According to DFT-r2SCAN, Nb on La's site in hexagonal La2O3 [P-3m1] (remark: this charge state isn't settled) has a Bader charge of the Nb atom (defect charge +3) of 2.78 e and a Bader charge of the Nb atom (defect charge 0) of 2.03 e.
According to r2SCAN+rVV10, Nb_Sn in tetragonal tin monoxide has a Bader charge of the Nb atom (defect charge +2) of 2.17 e.
At the DFT-r2SCAN level, Nb on W's site in WO3 [P21/c] (remark: this charge state isn't settled) shows a Bader charge of the Nb atom (defect charge +2) of 2.86 e and a Bader charge of the Nb atom (defect charge -1) of 2.90 e.
According to DFT-r2SCAN, Nb_Ge in Ge (germanium) (remark: this charge state isn't settled) has a Bader charge of the Nb atom (defect charge -2) of 0.88 e.
At the DFT-r2SCAN level, Nb on In's site in bixbyite In2O3 [Ia-3] (on the 24d site with 6 O neighbours at a mean 2.19 Å) shows a Bader charge of the Nb atom (defect charge +2) of 2.86 e.
According to DFT-r2SCAN, Nb_C in 4H-silicon carbide [P63mc, No. 186] (on the 2a site with 4 Si neighbours at a mean 1.89 Å) has a Bader charge of the Nb atom (defect charge +2) of 0.75 e, a Bader charge of the Nb atom (defect charge +1) of 0.47 e and a Bader charge of the Nb atom (defect charge -1) of 0.46 e.
At the DFT-r2SCAN level, Nb_Zr in tetragonal zirconia shows a Bader charge of the Nb atom (defect charge +1) of 2.87 e, a Bader charge of the Nb atom (defect charge 0) of 2.50 e and a Bader charge of the Nb atom (defect charge -1) of 2.07 e.
At the DFT-r2SCAN level, Nb_Si in orthorhombic Si2ON2 (disilicon dinitride oxide) [Cmc21, No. 36] (remark: this charge state isn't settled) shows a Bader charge of the Nb atom (defect charge -3) of 1.73 e.